At the rev-vdW-DF2 level, Ba$_2$NF [R$\bar{3}$m] (external pressure of 6 GPa) shows a volume of 21.1 Å^3/atom.
At the PBEsol level, Ca$_4$Al$_3$CoO$_{10}$ [C2] shows a volume of 11.3 Å^3/atom.